Computed values

InTeI in Pca2₁, no. 29 by a calculation of effective masses (r2SCAN on HSE06+D3's structure, without spin-orbit coupling) => m_h* along the lightest direction 1.47 mₑ, hole effective mass in the heaviest direction 2.22 mₑ, splitting between the top two valence bands at the VBM 0.01 eV, minimum interband spacing to the next-higher band over near-edge electron states 0.00 eV, minimum splitting between the top two valence bands near the VBM 0.00 eV
W₂CuBiO₈ in P1̄, no. 2 by a calculation of effective masses (r2SCAN on HSE06's structure, without spin-orbit coupling) => m_h* along the lightest direction 3.14 mₑ, hole effective mass in the heaviest direction 28.5 mₑ, splitting between the top two valence bands at the VBM 0.63 eV, minimum interband spacing to the next-higher band over near-edge electron states 0.29 eV, minimum splitting between the top two valence bands near the VBM 0.44 eV